DFT results

PbCdSe2 in P63mc, (10-10) surface, 7.3 Å film by HSE06@PBE → computed energy gap 2.09 eV
AgBC4N4 (silver tetracyanoborate) in P-43m, cubic by TPSS → computed energy gap 4.42 eV
SbGaO2Se in P4mm, tetragonal by r2SCAN0 → computed energy gap 2.44 eV
Y2Ge5 in Pmmn, orthorhombic, (100) surface, 9.7 Å slab by DFT (PBEsol) → computed energy gap 0.00 eV